[DFT (PBEsol)] TaNbN2(11-20) slab (space group P-6m2), film thickness 8.8 Å: density of states within about 0.2 eV of the Fermi energy = 0.487 states/eV per atom
[DFT (PBE)] HfZr3Sn4Se16, freestanding sheet: density of states within about 0.4 eV of the Fermi energy = 0.213 states/eV per atom
[DFT-LDA] HfZrS4 (space group P2/m): computed largest energy gap near the Fermi level = 0.746 eV, computed energy gap between occupied and unoccupied states = 0.746 eV
[DFT (PBE)] Nb3CN2(11-20) slab (space group P-6m2), film thickness 4.5 Å: ⟨d_NN⟩ = 2.105 Å, slab thickness between the outermost nuclei = 2.815 Å, minimum nearest-neighbour distance = 2.055 Å